With r2SCAN+rVV10, we obtain for 4H-SiC(000-1):H (one H per top C atom) following adsorption of 6.1 HCl per square nanometre (0.98 nm^2 surface supercell) (remark: a rebuilt layer, which a real surface needn't reach; from a provisional projection; on the hexagonally stacked one of this polytype's two terraces) a mean pre-modification ICOHP of the unbroken back bonds to C for a lifted surface Si atom that binds 3 added Cl of -7.27 eV and an avg. intact Si-C back-bond ICOHP (after modification, lifted surface Si bonded to 3 added Cl) of -7.30 eV.